Computed values

r²SCAN predicts that BaCoIn3 in Pm-3m has a NN Co–In separation of 2.53 Å and a NN Ba–In separation of 3.57 Å.

r²SCAN gives the Ca-Ir-Pd-Al compound Ca2IrPdAl4 in Amm2 a NN Ir–Al separation of 2.52 Å, a NN Pd–Al separation of 2.56 Å, a NN Ca–Ir separation of 2.88 Å and a NN Ca–Pd separation of 2.88 Å.

r2SCAN+rVV10 gives K2NaTlAs2 (potassium sodium thallium arsenide) in Ibam a NN Tl–As separation of 2.80 Å, a NN Na–As separation of 2.98 Å and a NN K–As separation of 3.40 Å.

r²SCAN gives Ti5TaZn4 in P4/mmm a NN Ti–Zn separation of 2.72 Å and a NN Ti–Ta separation of 2.80 Å.